Relaxed structures from a DFT study of these cases:
- an O vacancy with added 2 H near the interface of amorphous Al2O3 on β-Ga2O3(-201)
- an O vacancy near the interface of amorphous Al2O3 on β-Ga2O3(-201)

They can include metastable forms and reference structures, such as a clean host or a free molecule. Learned potentials proposed many of the starting structures, and made any amorphous part.

A periodic cell (Al48Ga60H2O161, charge +4), relaxed in r2SCAN:
271
Lattice="10.5862 0 0 0.3246 10.5813 0 0 0 25.3893" pbc="T T T"
Al 0.434 9.942 0.03
Ga 5.941 8.696 0.127
Ga 3.658 6.672 0.22
Ga 7.811 0.159 0.441
Ga 9.863 2.26 0.366
Ga 1.685 4.246 0.424
O 3.373 4.864 0.787
O 5.426 6.957 0.766
O 0.982 2.678 1.05
O 0.4 5.53 1.048
O 7.586 9.079 1.011
O 4.741 9.97 1.085
O 9.57 0.483 1.178
O 6.181 4.036 1.183
O 8.376 6.147 1.157
O 6.641 1.451 1.274
O 3.848 1.912 1.262
O 2.585 7.71 1.262
O 10.465 8.505 1.297
O 1.829 10.44 1.302
O 8.767 3.393 1.385
Ga 6.431 5.899 2.016
Ga 4.317 3.778 2.091
Ga 2.061 1.613 2.232
Ga 1.021 7.19 2.225
Ga 8.674 8.031 2.181
Ga 3.187 9.284 2.166
Ga 5.049 0.806 2.438
Ga 7.254 2.91 2.518
Ga 9.357 4.955 2.469
Ga 10.83 10.118 2.629
O 4.92 5.322 3.121
O 7.105 7.366 3.143
O 2.744 3.226 3.155
O 9.887 6.717 3.249
O 3.305 0.381 3.299
O 5.492 2.529 3.343
O 7.66 4.641 3.366
O 2.054 6.048 3.422
O 4.271 8.201 3.411
O 1.481 8.836 3.395
O 0.618 1.084 3.481
O 9.247 9.449 3.451
O 6.444 10.263 3.508
O 8.315 1.772 3.612
O 10.501 3.935 3.555
Ga 3.767 6.508 3.941
Ga 1.638 4.374 4.05
Ga 5.974 8.54 4.002
Ga 10.002 2.27 4.145
Ga 7.785 0.103 4.151
Ga 3.206 0.51 5.148
Ga 9.768 6.87 5.116
Ga 5.388 2.639 5.194
Ga 7.572 4.759 5.208
Ga 1.396 8.943 5.231
O 4.898 0.957 5.739
O 9.27 5.206 5.747
O 7.077 3.081 5.779
O 0.85 7.282 5.76
O 3.069 9.433 5.772
O 4.237 3.834 5.94
O 1.494 4.485 5.925
O 6.423 5.959 5.935
O 3.671 6.607 5.858
O 5.875 8.709 5.896
O 7.698 0.252 6.002
O 2.073 1.703 5.959
O 9.876 2.381 6.001
O 8.628 8.04 5.952
O 10.811 10.15 5.989
Ga 2.684 3.25 6.933
Ga 4.862 5.385 6.903
Ga 1.915 6.225 6.938
Ga 7.069 7.477 6.929
Ga 4.117 8.343 6.925
Ga 0.52 1.124 6.957
Ga 8.122 2.014 7.006
Ga 10.301 4.134 6.975
Ga 9.251 9.571 6.96
Ga 6.273 10.469 6.962
O 9.335 0.758 8.008
O 6.569 1.428 8.033
O 0.931 2.888 7.981
O 8.755 3.547 8.044
O 3.124 5.014 7.968
O 0.375 5.638 8.021
O 5.303 7.118 7.962
O 2.555 7.76 7.968
O 7.487 9.215 7.99
O 4.746 9.873 7.995
O 1.537 0.077 8.246
O 3.705 2.204 8.212
O 5.892 4.348 8.213
O 8.082 6.431 8.241
O 10.258 8.537 8.268
Ga 3.257 0.499 8.71
Ga 5.401 2.662 8.697
Ga 1.4 8.949 8.725
Ga 7.59 4.752 8.771
Ga 9.794 6.832 8.757
Ga 9.259 0.871 9.835
Ga 0.819 3.029 9.812
Ga 3.016 5.141 9.81
Ga 5.226 7.226 9.803
Ga 7.416 9.316 9.823
O 2.499 3.479 10.426
O 0.335 1.363 10.466
O 4.688 5.59 10.456
O 6.892 7.673 10.471
O 9.05 9.82 10.524
O 3.189 0.624 10.602
O 5.314 2.782 10.601
O 1.873 6.324 10.646
O 4.081 8.413 10.619
O 1.302 9.072 10.616
O 8.122 2.047 10.708
O 10.263 4.21 10.651
O 7.489 4.85 10.674
O 9.687 6.955 10.661
O 6.282 10.522 10.65
Ga 6.479 1.554 11.49
Ga 1.437 0.239 11.563
Ga 3.574 2.405 11.591
Ga 8.714 3.645 11.638
Ga 0.319 5.745 11.636
Ga 2.521 7.845 11.6
Ga 10.156 8.684 11.62
Ga 4.703 9.948 11.577
Ga 5.723 4.524 11.676
Ga 7.931 6.581 11.681
O 2.087 1.756 12.648
O 2.938 9.584 12.632
O 4.826 1.155 12.675
O 4.178 3.925 12.676
O 6.37 6.025 12.736
O 8.611 8.11 12.713
O 10.794 10.225 12.658
O 6.956 3.227 12.752
O 9.114 5.343 12.786
O 0.713 7.495 12.755
O 9.773 2.622 12.892
O 1.342 4.708 12.871
O 5.731 8.909 12.886
O 7.539 0.471 13.001
O 3.485 6.864 12.965
Ga 9.389 0.908 13.303
Ga 0.936 3 13.282
Ga 3.029 5.152 13.438
Ga 5.196 7.24 13.435
Ga 7.428 9.226 13.423
H 7.112 0.969 13.754
Al 4.645 1.177 14.428
Al 2.837 9.669 14.38
Al 6.896 3.362 14.517
Al 0.547 7.591 14.537
Al 9.134 5.391 14.576
O 4.471 10.119 14.921
O 6.357 1.661 14.99
O 1.429 0.295 15.104
O 9.271 1.002 15.144
O 10.737 5.942 15.102
O 0.919 2.914 15.165
O 8.546 3.751 15.184
O 2.097 8.254 15.155
O 3.658 2.321 15.342
O 5.704 4.461 15.252
O 2.925 5.098 15.264
O 7.962 6.535 15.32
O 5.323 7.33 15.323
O 7.357 9.437 15.304
O 9.961 8.741 15.383
Al 2.069 1.761 15.945
Al 10.771 10.341 15.891
Al 9.926 2.754 16.015
Al 6.355 5.998 15.962
Al 4.052 3.939 16.113
Al 6.918 0.437 16.174
Al 5.41 8.939 16.225
Al 8.439 8.031 16.275
Al 1.337 5.162 16.417
Al 2.239 8.288 16.982
O 5.45 0.054 17.063
O 10.442 4.147 17.13
O 10.481 1.366 17.155
O 1.425 6.765 17.336
O 6.772 8.173 17.341
O 3.842 9.007 17.253
H 9.021 0.924 17.424
O 2.508 4.073 17.353
O 0.986 9.53 17.356
O 8.062 0.628 17.462
O 2.513 1.051 17.535
O 6.724 5.444 17.581
O 4.939 3.672 17.699
O 9.278 7.185 17.65
Al 3.939 0.085 17.974
Al 0.959 0.471 18.281
Al 8.182 6.006 18.407
Al 6.527 3.871 18.687
Al 3.589 4.195 18.719
Al 0.268 7.419 18.723
Al 10.138 4.098 18.876
O 8.37 4.263 18.913
O 6.434 2.049 19.109
Al 6.573 8.308 19.134
Al 7.546 0.721 19.197
O 10.583 5.751 19.535
O 1.979 7.999 19.53
O 3.881 5.679 19.582
O 4.267 0.498 19.681
O 4.841 8.411 19.673
O 0.377 2.889 19.835
O 7.48 6.885 19.753
O 7.434 9.692 19.759
O 1.069 0.195 19.936
O 10.188 8.622 19.888
O 9.057 0.761 19.962
O 3.345 2.987 19.99
Al 3.463 7.286 20.101
Al 4.999 2.173 20.236
O 5.745 4.039 20.324
Al 1.816 3.097 20.843
Al 4.341 9.75 20.814
Al 1.13 9.136 20.856
Al 9.001 9.613 20.936
Al 10.469 1.297 20.955
Al 4.95 5.413 21.198
Al 0.236 5.828 21.308
Al 7.933 6.546 21.449
O 1.584 4.685 21.66
O 4.031 6.926 21.747
O 2.84 9.429 21.738
O 9.157 5.257 21.831
O 5.418 1.698 21.92
O 0.849 7.349 21.946
O 10.54 10.244 21.924
O 1.499 1.825 21.952
O 6.323 6.273 22.039
O 8.597 8.078 21.966
O 5.491 9.415 22.075
O 9.447 2.241 22.247
O 7.757 0.053 22.292
O 4.268 4.359 22.534
Al 6.107 0.175 22.744
Al 5.436 7.702 22.826
Al 8.837 3.754 22.925
Al 5.51 3.163 22.973
Al 2.638 4.777 23.12
Al 9.198 0.686 23.252
O 7.118 3.728 23.482
Al 3.053 9.428 23.553
Al 1.698 1.736 23.689
Al 0.956 7.38 23.701
Al 8.588 8.296 23.733
O 6.867 7.98 23.977
O 3.027 0.551 24.075
O 2.09 3.424 24.112
O 2.203 6.156 24.148
O 9.846 7.048 24.222
O 4.228 8.188 24.16
O 1.477 8.967 24.234
O 0.196 1.043 24.352
O 9.721 4.17 24.399
O 9.363 9.755 24.398
O 5.218 2.437 24.514
O 6.156 10.545 24.48
O 8.224 1.692 24.673
Al 4.432 0.939 25.195
Al 6.818 2.869 25.24
Al 9.574 5.673 25.299

A periodic cell (Al48Ga60H2O161, charge +2), relaxed in r2SCAN:
271
Lattice="10.5862 0 0 0.3246 10.5813 0 0 0 25.3893" pbc="T T T"
Al 0.469 9.922 0.044
Ga 5.974 8.668 0.14
Ga 3.687 6.645 0.238
Ga 7.837 0.134 0.44
Ga 9.887 2.245 0.362
Ga 1.7 4.224 0.453
O 3.388 4.844 0.825
O 5.454 6.933 0.797
O 7.614 9.061 1.038
O 0.994 2.659 1.089
O 0.411 5.504 1.081
O 4.768 9.946 1.107
O 9.598 0.462 1.187
O 3.888 1.903 1.245
O 6.209 4.009 1.165
O 8.396 6.124 1.169
O 6.658 1.426 1.265
O 2.614 7.686 1.287
O 10.493 8.485 1.316
O 1.854 10.422 1.321
O 8.814 3.379 1.408
Ga 6.464 5.873 2.03
Ga 4.347 3.753 2.094
Ga 2.084 1.593 2.239
Ga 1.045 7.178 2.249
Ga 8.698 8.014 2.196
Ga 3.216 9.268 2.172
Ga 5.071 0.787 2.427
Ga 7.275 2.892 2.488
Ga 9.386 4.94 2.487
Ga 10.849 10.106 2.64
O 4.945 5.301 3.138
O 2.769 3.203 3.171
O 7.128 7.352 3.166
O 3.322 0.378 3.304
O 5.51 2.518 3.338
O 9.9 6.71 3.264
O 7.669 4.632 3.36
O 2.075 6.027 3.436
O 4.289 8.185 3.425
O 1.496 8.825 3.413
O 0.636 1.07 3.499
O 9.265 9.44 3.465
O 6.459 10.252 3.515
O 8.329 1.763 3.607
O 10.524 3.924 3.578
Ga 3.788 6.491 3.954
Ga 5.991 8.53 4.013
Ga 1.663 4.353 4.07
Ga 7.799 0.097 4.157
Ga 10.014 2.259 4.152
Ga 9.752 6.887 5.129
Ga 3.193 0.526 5.154
Ga 5.377 2.654 5.191
Ga 7.557 4.775 5.203
Ga 1.382 8.956 5.248
O 4.889 0.97 5.731
O 9.257 5.217 5.74
O 7.068 3.094 5.765
O 0.841 7.288 5.758
O 3.059 9.446 5.771
O 4.22 3.847 5.938
O 1.488 4.492 5.939
O 6.407 5.968 5.945
O 3.661 6.613 5.867
O 8.607 8.063 5.949
O 5.859 8.719 5.9
O 7.687 0.269 6
O 2.063 1.718 5.971
O 9.869 2.396 6.003
O 10.795 10.171 5.987
Ga 4.845 5.391 6.926
Ga 7.048 7.501 6.942
Ga 4.098 8.357 6.934
Ga 0.504 1.139 6.976
Ga 8.105 2.033 7.007
Ga 2.679 3.259 6.964
Ga 10.288 4.149 6.979
Ga 1.897 6.238 6.951
Ga 9.232 9.595 6.975
Ga 6.254 10.49 6.968
O 9.319 0.785 8.007
O 6.553 1.447 8.024
O 0.917 2.904 7.995
O 8.733 3.575 8.03
O 3.101 5.029 7.983
O 0.35 5.658 8.02
O 5.274 7.132 7.969
O 2.53 7.78 7.971
O 7.459 9.24 7.986
O 4.72 9.893 7.994
O 1.524 0.089 8.248
O 3.71 2.209 8.222
O 5.871 4.339 8.214
O 8.071 6.45 8.219
O 10.259 8.545 8.233
Ga 3.238 0.514 8.745
Ga 5.4 2.655 8.771
Ga 7.562 4.781 8.757
Ga 9.774 6.861 8.769
Ga 1.38 8.969 8.758
Ga 9.201 0.91 9.845
Ga 0.796 3.049 9.834
Ga 2.97 5.169 9.835
Ga 5.155 7.274 9.819
Ga 7.339 9.381 9.831
O 2.478 3.496 10.427
O 4.651 5.616 10.443
O 6.837 7.715 10.431
O 9.018 9.829 10.441
O 0.276 1.399 10.471
O 5.863 0.004 10.619
O 3.114 0.659 10.621
O 5.296 2.791 10.649
O 7.454 4.911 10.645
O 9.655 7.002 10.648
O 3.994 8.456 10.614
O 1.242 9.111 10.633
O 8.059 2.103 10.672
O 10.223 4.226 10.654
O 1.819 6.35 10.663
Ga 1.357 0.282 11.605
Ga 6.469 1.537 11.633
Ga 3.533 2.425 11.639
Ga 8.642 3.685 11.569
Ga 2.446 7.888 11.642
Ga 10.077 8.747 11.647
Ga 4.631 9.997 11.6
Ga 5.68 4.55 11.677
Ga 0.256 5.781 11.656
Ga 7.876 6.657 11.667
O 10.702 10.312 12.643
O 4.722 1.19 12.708
O 1.985 1.811 12.651
O 6.918 3.313 12.728
O 4.13 3.964 12.681
O 9.11 5.445 12.737
O 6.325 6.075 12.705
O 8.524 8.178 12.676
O 2.864 9.629 12.663
O 0.671 7.561 12.775
O 5.655 8.941 12.841
O 7.496 0.477 12.875
O 1.275 4.706 12.873
O 3.44 6.872 12.95
O 9.633 2.687 13.004
Ga 9.204 0.89 13.359
Ga 0.868 3.016 13.396
Ga 2.961 5.172 13.438
Ga 5.147 7.285 13.428
Ga 7.347 9.358 13.382
H 9.068 3.338 14.008
Al 2.775 9.748 14.424
Al 4.634 1.22 14.496
Al 6.785 3.394 14.5
Al 9.147 5.621 14.52
Al 0.562 7.681 14.578
O 8.601 3.864 14.873
O 6.268 1.768 15.008
O 4.424 10.174 14.96
O 10.761 6.018 15.112
O 1.275 0.263 15.155
O 9.041 1.03 15.221
O 0.735 2.912 15.234
O 5.663 4.569 15.223
O 2.151 8.26 15.161
O 7.235 9.506 15.248
O 2.869 5.063 15.254
O 8.001 6.714 15.292
O 5.311 7.404 15.289
O 3.52 2.327 15.361
O 9.97 8.789 15.389
Al 6.413 6.136 15.905
Al 7.273 0.607 16.033
Al 1.88 1.721 16.014
Al 4.049 3.922 16.1
Al 5.524 9.055 16.155
Al 10.53 10.372 16.155
Al 9.731 2.749 16.305
Al 1.385 5.194 16.449
Al 8.46 8.274 16.412
Al 2.318 8.317 16.964
O 5.597 0.173 17.093
O 0.079 1.378 17.158
O 10.521 4.209 17.201
O 8.7 10.249 17.224
O 6.738 8.105 17.331
O 3.933 9.031 17.254
O 2.693 4.193 17.428
O 6.986 5.325 17.35
O 1.501 6.793 17.351
O 1.024 9.475 17.456
O 2.576 1.034 17.56
O 5.149 3.522 17.658
O 9.318 7.224 17.702
Al 4.018 0.087 17.936
Al 7.086 3.517 17.862
Al 1.049 0.432 18.327
H 6.05 1.398 18.255
Al 8.251 5.97 18.389
Al 3.854 4.117 18.726
Al 0.345 7.428 18.721
Al 7.918 0.354 18.842
Al 10.23 4.107 18.942
O 6.587 1.767 19.004
O 8.466 4.253 18.959
Al 6.612 8.234 19.127
O 10.68 5.755 19.569
O 2.1 7.884 19.63
O 4.365 0.432 19.669
O 4.211 5.556 19.656
O 7.483 6.787 19.739
O 4.91 8.339 19.702
O 7.577 9.564 19.732
O 9.179 0.692 19.911
O 0.478 2.863 19.854
O 10.302 8.584 19.943
O 1.188 0.149 19.984
O 3.479 2.928 19.986
Al 3.609 7.157 20.132
Al 5.124 2.057 20.333
Al 1.938 3.072 20.836
Al 4.421 9.694 20.824
O 5.83 3.653 20.933
Al 1.242 9.076 20.892
Al 10.559 1.256 20.955
Al 9.078 9.552 20.96
Al 5.053 5.263 21.334
Al 0.33 5.819 21.328
Al 7.996 6.472 21.425
O 1.677 4.662 21.669
O 9.251 5.214 21.84
O 4.103 6.828 21.804
O 2.929 9.402 21.787
O 10.612 10.217 21.947
O 5.392 1.432 21.98
O 1.585 1.817 21.965
O 0.912 7.327 22.012
O 8.656 8.004 21.967
O 6.417 6.197 22.086
O 5.579 9.277 22.074
O 9.51 2.191 22.245
O 8.153 10.548 22.315
O 4.296 4.354 22.727
Al 6.172 0.03 22.767
Al 5.623 3.098 22.784
Al 5.491 7.61 22.848
Al 8.905 3.713 22.915
Al 2.668 4.745 23.18
Al 9.26 0.638 23.252
O 7.201 3.677 23.488
Al 3.109 9.393 23.588
Al 1.747 1.707 23.7
Al 8.634 8.248 23.731
Al 0.993 7.353 23.755
O 6.921 7.929 24.008
O 3.064 0.517 24.109
O 2.073 3.396 24.156
O 2.215 6.12 24.213
O 4.277 8.142 24.193
O 9.882 7.008 24.254
O 1.53 8.938 24.275
O 0.244 1.012 24.367
O 5.285 2.391 24.415
O 9.767 4.123 24.418
O 9.415 9.707 24.413
O 6.203 10.471 24.51
O 8.267 1.65 24.679
Al 4.496 0.949 25.164
Al 6.829 2.862 25.168
Al 9.593 5.628 25.316

A periodic cell (Al48Ga60H2O161, charge +2), relaxed in r2SCAN:
271
Lattice="10.5862 0 0 0.3246 10.5813 0 0 0 25.3893" pbc="T T T"
Al 0.469 9.927 0.036
Ga 5.978 8.674 0.132
Ga 3.687 6.652 0.221
Ga 7.836 0.137 0.427
Ga 9.887 2.251 0.352
Ga 1.696 4.231 0.442
O 3.383 4.853 0.831
O 5.452 6.94 0.8
O 0.99 2.671 1.097
O 0.404 5.51 1.082
O 7.607 9.073 1.052
O 4.77 9.947 1.107
O 9.596 0.466 1.189
O 3.887 1.908 1.238
O 6.211 4.012 1.156
O 8.393 6.129 1.166
O 6.657 1.427 1.266
O 2.618 7.684 1.29
O 10.492 8.488 1.318
O 1.854 10.425 1.32
O 8.824 3.38 1.418
Ga 6.466 5.877 2.019
Ga 4.347 3.755 2.082
Ga 2.084 1.597 2.229
Ga 1.043 7.179 2.238
Ga 8.697 8.018 2.188
Ga 3.219 9.272 2.159
Ga 5.075 0.788 2.412
Ga 7.276 2.893 2.473
Ga 9.389 4.941 2.475
Ga 10.847 10.109 2.632
O 4.948 5.301 3.136
O 2.774 3.201 3.176
O 7.13 7.352 3.169
O 3.323 0.383 3.298
O 5.511 2.522 3.33
O 9.898 6.711 3.262
O 7.67 4.634 3.354
O 2.069 6.034 3.44
O 4.285 8.195 3.43
O 1.494 8.828 3.41
O 0.636 1.07 3.503
O 9.268 9.441 3.472
O 6.453 10.261 3.525
O 8.321 1.771 3.615
O 10.518 3.933 3.589
Ga 3.787 6.495 3.935
Ga 5.992 8.534 4.001
Ga 7.798 0.101 4.149
Ga 10.011 2.262 4.141
Ga 1.663 4.354 4.059
Ga 3.191 0.532 5.141
Ga 9.75 6.89 5.12
Ga 5.374 2.659 5.175
Ga 7.554 4.778 5.19
Ga 1.381 8.96 5.238
O 4.882 0.982 5.739
O 9.248 5.226 5.75
O 7.059 3.103 5.774
O 0.832 7.298 5.768
O 3.053 9.458 5.779
O 4.218 3.848 5.936
O 1.483 4.496 5.935
O 6.407 5.974 5.939
O 3.658 6.62 5.859
O 5.86 8.726 5.898
O 7.686 0.273 6.001
O 2.059 1.72 5.97
O 9.863 2.396 6.001
O 8.61 8.064 5.953
O 10.797 10.168 5.998
Ga 2.671 3.265 6.949
Ga 4.839 5.402 6.906
Ga 1.897 6.239 6.939
Ga 7.047 7.504 6.933
Ga 4.1 8.361 6.923
Ga 0.502 1.143 6.969
Ga 8.104 2.035 6.999
Ga 10.284 4.15 6.97
Ga 9.231 9.596 6.969
Ga 6.254 10.494 6.958
O 9.314 0.787 8.013
O 6.551 1.452 8.03
O 0.907 2.906 7.992
O 8.73 3.573 8.039
O 3.098 5.034 7.976
O 0.352 5.655 8.024
O 5.275 7.14 7.964
O 2.534 7.779 7.969
O 7.461 9.246 7.987
O 4.726 9.895 7.997
O 3.693 2.215 8.216
O 5.863 4.359 8.201
O 8.068 6.459 8.222
O 1.518 0.096 8.256
O 10.247 8.555 8.255
Ga 3.238 0.515 8.73
Ga 5.383 2.676 8.72
Ga 7.556 4.788 8.74
Ga 1.382 8.967 8.741
Ga 9.776 6.858 8.76
Ga 9.213 0.902 9.845
Ga 0.786 3.055 9.827
Ga 2.962 5.179 9.825
Ga 5.157 7.278 9.811
Ga 7.351 9.371 9.826
O 2.469 3.504 10.415
O 4.642 5.625 10.438
O 6.84 7.713 10.431
O 0.279 1.405 10.482
O 9.005 9.845 10.486
O 3.133 0.66 10.611
O 5.283 2.815 10.611
O 7.436 4.91 10.634
O 9.651 6.991 10.648
O 4.006 8.461 10.621
O 1.249 9.105 10.62
O 6.216 10.577 10.646
O 8.076 2.085 10.709
O 10.215 4.216 10.675
O 1.812 6.353 10.666
Ga 6.434 1.584 11.538
Ga 1.385 0.274 11.574
Ga 3.528 2.436 11.615
Ga 8.617 3.71 11.569
Ga 2.454 7.885 11.645
Ga 10.099 8.718 11.621
Ga 4.642 9.991 11.616
Ga 5.667 4.571 11.681
Ga 0.256 5.779 11.675
Ga 7.873 6.648 11.664
O 2 1.804 12.634
O 10.72 10.286 12.61
O 4.745 1.195 12.689
O 6.931 3.3 12.736
O 4.124 3.965 12.663
O 9.097 5.421 12.746
O 6.321 6.08 12.699
O 8.542 8.176 12.665
O 2.864 9.628 12.656
O 0.667 7.556 12.783
O 5.678 8.925 12.847
O 1.293 4.706 12.867
O 7.485 0.505 13.005
O 9.664 2.653 13.025
O 3.445 6.873 12.95
Ga 0.944 3.025 13.425
Ga 9.333 0.821 13.463
Ga 2.974 5.179 13.454
Ga 5.142 7.276 13.458
Ga 7.357 9.245 13.467
H 7.008 1.005 13.766
H 9.214 3.16 13.829
Al 2.742 9.751 14.428
Al 4.588 1.214 14.487
Al 6.837 3.419 14.543
Al 9.129 5.571 14.559
Al 0.54 7.68 14.606
O 6.309 1.7 14.887
O 8.599 3.855 14.938
O 4.402 10.162 14.918
O 1.249 0.286 15.13
O 10.75 6.011 15.107
O 0.736 2.927 15.233
O 5.65 4.555 15.211
O 2.129 8.269 15.174
O 9.037 1.036 15.25
O 2.865 5.063 15.26
O 7.981 6.7 15.296
O 5.307 7.391 15.307
O 7.246 9.502 15.279
O 3.509 2.329 15.351
O 9.944 8.795 15.414
Al 1.849 1.718 16.035
Al 6.405 6.11 15.951
Al 4.036 3.919 16.123
Al 7.201 0.639 16.2
Al 5.5 9.051 16.179
Al 9.694 2.785 16.289
Al 10.453 10.375 16.252
Al 1.37 5.2 16.464
Al 8.44 8.256 16.451
O 5.575 0.144 17.018
Al 2.305 8.343 16.994
O 0.085 1.411 17.158
O 10.505 4.215 17.195
O 1.476 6.811 17.341
O 6.725 8.085 17.341
O 3.921 9.065 17.259
O 8.689 10.272 17.285
O 2.657 4.203 17.436
O 6.949 5.261 17.378
O 1.015 9.511 17.464
O 2.582 1.052 17.561
O 5.091 3.517 17.641
O 9.297 7.184 17.711
Al 4.06 0.146 17.943
Al 7.011 3.372 17.988
Al 1.056 0.465 18.341
Al 8.22 5.914 18.391
Al 3.827 4.115 18.736
Al 0.327 7.397 18.731
Al 7.808 0.482 18.92
Al 10.237 4.088 18.942
O 8.481 4.216 18.96
O 6.669 1.889 19.094
Al 6.619 8.236 19.142
O 10.701 5.731 19.572
O 2.102 7.888 19.611
O 4.396 0.435 19.667
O 4.19 5.561 19.658
O 7.484 6.776 19.738
O 4.915 8.336 19.709
O 7.552 9.588 19.744
O 0.499 2.841 19.843
O 9.185 0.659 19.919
O 10.305 8.567 19.939
O 1.197 0.146 19.988
O 3.505 2.92 19.99
Al 3.607 7.166 20.132
Al 5.251 2.063 20.266
Al 1.964 3.049 20.83
Al 4.427 9.708 20.814
O 5.838 3.701 20.948
Al 1.244 9.075 20.879
Al 9.08 9.561 20.925
Al 10.559 1.248 20.952
Al 5.045 5.28 21.339
Al 0.337 5.8 21.328
Al 7.995 6.469 21.422
O 1.678 4.64 21.671
O 9.253 5.211 21.843
O 4.098 6.841 21.807
O 2.93 9.399 21.777
O 10.621 10.208 21.95
O 5.434 1.453 21.956
O 1.585 1.808 21.966
O 0.922 7.311 22.005
O 8.659 8.003 21.951
O 6.414 6.217 22.09
O 5.564 9.294 22.087
O 9.514 2.187 22.247
O 8.162 10.53 22.326
O 4.298 4.374 22.745
Al 6.176 0.048 22.756
Al 5.623 3.111 22.757
Al 5.491 7.623 22.842
Al 8.904 3.711 22.91
Al 9.267 0.631 23.241
Al 2.666 4.74 23.176
O 7.203 3.685 23.487
Al 3.111 9.392 23.573
Al 1.749 1.704 23.695
Al 0.991 7.354 23.745
Al 8.634 8.265 23.705
O 6.925 7.942 24.008
O 3.065 0.514 24.106
O 2.073 3.392 24.159
O 2.205 6.113 24.219
O 9.88 7.019 24.248
O 4.275 8.14 24.197
O 1.533 8.937 24.273
O 0.246 1.013 24.371
O 5.28 2.398 24.4
O 9.766 4.124 24.421
O 9.417 9.711 24.42
O 6.209 10.482 24.509
O 8.267 1.658 24.682
Al 4.497 0.959 25.147
Al 6.823 2.869 25.145
Al 9.588 5.639 25.305
